DFT results

When neutral Li(i) in tetragonal Li2VF6 [P4_2/mnm] (36-atom cell) is calculated with r²SCAN+rVV10, the net μ_spin per cell is 5 μB and the highest spin moment of any atom is 1.043 μB.

We ran r²SCAN+D3(BJ) on neutral V(Ta) in monoclinic ScTaO4 [P2/m] (24-atom cell) (remark: doubtful: the cell, or its vacuum, may be too small for this result) and found that its net μ_spin per cell is 3 μB and its highest spin moment of any atom is 0.637 μB.

When Cu(Sn) in triclinic BaCrSn2F8 [P-1] (1 in 6) is calculated with rVV10, the net μ_spin per cell is 11 μB and the highest spin moment of any atom is 3.058 μB.

We ran rVV10 on Bi(Se) (site 3 of 6) in triclinic In5Ga3Te2Se6 [P1] (1 in 12) (remark: doubtful) and found that its net μ_spin per cell is 0.183 μB and its highest spin moment of any atom is 0.033 μB.

When neutral V(F) (site 3 of 3) in monoclinic CrF5 [C2/c] (36-atom cell) is calculated with r²SCAN, the net μ_spin per cell is 7 μB and the highest spin moment of any atom is 1.554 μB.

We ran r²SCAN on a neutral Rh vacancy (site 1 of 4) in MnFe2Rh9 [P4/mmm] (48-atom cell) (remark: not the ground state; doubtful) and found that its net μ_spin per cell is 47.94 μB.

We ran r²SCAN on Ga(V) in orthorhombic MgVO3 [Cmcm] (1 in 6) and found that its net μ_spin per cell is 4 μB and its highest spin moment of any atom is 0.743 μB.

When Ag(Hg) in rhombohedral Rb2K2HgP2 [R-3m] (1 in 4) is calculated with r²SCAN+rVV10, the net μ_spin per cell is 1 μB and the highest spin moment of any atom is 0.203 μB.

When Cd(Si) in cubic Mg2SiO4 [Fd-3m] (25% Cd) is calculated with r²SCAN, the net μ_spin per cell is 2 μB and the highest spin moment of any atom is 0.425 μB.

When Pd substituting for Cu in AgCu2PS4 [Pmn21] (25% Pd) is calculated with PBEsol+SOC (remark: doubtful: the moment doesn't fit the electron count, so bands are partly filled on this k-mesh), the net μ_spin per cell is 0.745 μB, the highest spin moment of any atom is 0.268 μB and the max. abs. orbital moment on a single atom is 0.036 μB.

When Ag(Mg) in orthorhombic MgZn2Se2Te [Imm2] (1 in 5) is calculated with r²SCAN, the net μ_spin per cell is 1 μB and the highest spin moment of any atom is 0.202 μB.

When vanadium incorporated on the Bi sublattice in rhombohedral Ba2BiTaO6 (1 in 4) is calculated with PBEsol, the net μ_spin per cell is 2 μB and the highest spin moment of any atom is 1.613 μB.

We ran LDA on Ni(Cu) in tetragonal CuBS2 [I-42d] (1 in 8) and found that its net μ_spin per cell is 0.998 μB and its highest spin moment of any atom is 0.603 μB.

When Gd(Cd) in chalcopyrite CdSnAs2 (1 in 8) is calculated with HSE06 (remark: doubtful), the net μ_spin per cell is 7 μB and the highest spin moment of any atom is 7.070 μB.

When Sn(As) in rhombohedral Na4CdAs2 [R-3m] (1 in 14) is calculated with PBEsol, the net μ_spin per cell is 1 μB and the highest spin moment of any atom is 0.121 μB.

When Sb substituting for S (site 4 of 4) in CsCrP2S7 [C2] (1 in 28) is calculated with TASK, the net μ_spin per cell is 13.01 μB and the highest spin moment of any atom is 3.370 μB.

We ran LDA on Hf(Al) in tetragonal AgAlTe2 [I-42d] (1 in 10) (remark: doubtful: the moment doesn't fit the electron count, so bands are partly filled on this k-mesh) and found that its net μ_spin per cell is 0.750 μB and its highest spin moment of any atom is 0.351 μB.

We ran rVV10 on neutral V(In) (site 7 of 7) in trigonal ordered In0.875Ga0.125Se [P3m1] (48-atom cell) (remark: doubtful) and found that its net μ_spin per cell is 0.333 μB and its highest spin moment of any atom is 0.023 μB.

We ran r²SCAN on a neutral Zn vacancy (site 4 of 8) in Zn2STe [P3m1] (48-atom cell) (remark: doubtful) and found that its net μ_spin per cell is 0.408 μB and its highest spin moment of any atom is 0.063 μB.

When neutral V(Al) (site 3 of 5) in orthorhombic GaAl5N6 [Amm2] (48-atom cell) is calculated with MS-PBEl (remark: doubtful: the moment doesn't fit the electron count, so bands are partly filled on this k-mesh), the net μ_spin per cell is 2.781 μB and the highest spin moment of any atom is 0.342 μB.

We ran HSE06 on Hf(Ca) (10-fold site) in orthorhombic Ca3SiO [Imma] (1 in 18) (remark: doubtful) and found that its net μ_spin per cell is 0.250 μB and its highest spin moment of any atom is 0.115 μB.

We ran LDA on a neutral P vacancy (site 2 of 8) in In3Ga4AlP8 [Pm] (32-atom cell) (remark: doubtful) and found that its net μ_spin per cell is 0.461 μB and its highest spin moment of any atom is 0.041 μB.

When neutral In(i) in monoclinic In3GaAl4N8 [Pm] (32-atom cell) is calculated with PBEsol (remark: doubtful), the net μ_spin per cell is 0.330 μB and the highest spin moment of any atom is 0.023 μB.

When neutral V(Na) (site 1 of 2) in rhombohedral Na2YAgI6 [R3] (30-atom cell) is calculated with r²SCAN (remark: doubtful: the moment doesn't fit the electron count, so bands are partly filled on this k-mesh), the net μ_spin per cell is 0.563 μB and the highest spin moment of any atom is 0.120 μB.

When neutral V(As) (site 6 of 6) in rhombohedral In3Ga4PAs6 [R3m] (42-atom cell) is calculated with r²SCAN (remark: doubtful: the moment doesn't fit the electron count, so bands are partly filled on this k-mesh), the net μ_spin per cell is 0.833 μB and the highest spin moment of any atom is 0.080 μB.

We ran LDA on neutral H(i) in trigonal CsGeO6I [P312] (27-atom cell) and found that its net μ_spin per cell is 0.998 μB and its highest spin moment of any atom is 0.163 μB.

When Br(O) (4-fold site) in A-La2O3 (1 in 27) is calculated with HSE06 (remark: doubtful), the net μ_spin per cell is 1 μB.

We ran r²SCAN+D3(BJ)-ATM on In substituting for Hg in AgCuHgSiSe4 [I-4] (1 in 4) (remark: doubtful) and found that its net μ_spin per cell is 0.411 μB and its highest spin moment of any atom is 0.090 μB.

We ran WC on a neutral Ba vacancy (site 2 of 2) in Ba3MgFe2O9 [P-3m1] (30-atom cell) (remark: doubtful: the moment doesn't fit the electron count, so bands are partly filled on this k-mesh) and found that its net μ_spin per cell is 1.07 μB and its highest spin moment of any atom is 2.161 μB.

When neutral Nb(i) in monoclinic Y6TaNbO14 [C2/m] (44-atom cell) is calculated with r²SCAN, the net μ_spin per cell is 1 μB and the highest spin moment of any atom is 0.469 μB.

When Al substituting for Si in Fe4IrCoSi2 [P-4m2] (1 in 8) is calculated with PBEsol, the net μ_spin per cell is 37.71 μB and the highest spin moment of any atom is 2.716 μB.

We ran Hartree-Fock on Re(Zr) in tetragonal BaZrO3 [I4/mcm] (1 in 6) and found that its net μ_spin per cell is 3 μB and its highest spin moment of any atom is 2.061 μB.